We ran r²SCAN on cubic Sc2Ir in Fd-3m, No. 227 and found that its stiffness matrix element C11 is 141 GPa, its stiffness matrix element C12 is 114 GPa and its stiffness matrix element C44 is 45.7 GPa.
We ran r²SCAN on monoclinic La3AuO6 in P2/m, No. 10 and found that its stiffness matrix element C44 is 17.5 GPa, its stiffness matrix element C55 is 71.9 GPa, its stiffness matrix element C66 is 51.8 GPa, its stiffness matrix element C15 is -12.7 GPa, its stiffness matrix element C25 is -12.0 GPa and its stiffness matrix element C35 is -31.1 GPa.
We ran r²SCAN on triclinic Zr2ON2 in P1, No. 1 and found that its stiffness matrix element C45 is 7.4 GPa, its stiffness matrix element C46 is -0.2 GPa and its stiffness matrix element C56 is 0.3 GPa.
When orthorhombic ordered BaSe0.5S0.5 in Pmmn, No. 59 is calculated with r2SCAN+rVV10, the stiffness matrix element C44 is 17.2 GPa, the stiffness matrix element C55 is 42.4 GPa and the stiffness matrix element C66 is 17.2 GPa.